Simulation summary

| crystal | case | method | remark | ΔE_B(Zn 2p3/2) relative to the substrate line [eV] |
|---|---|---|---|---|
| fluorinated wurtzite ZnO(10-10) with 11.9 F per nm² | surface Zn atom (bonded to O and 2 F, and to O of the adsorbate; 0.9 Å below the adsorbate-free surface's top heavy atom) beside intact adsorbed EtOH, θ = 0.75 nm⁻² | HSE06 ΔSCF on r2SCAN+rVV10 geometries | its lab check passed, but had no case like this; the surface is metastable, as it has a lower form | -0.08 |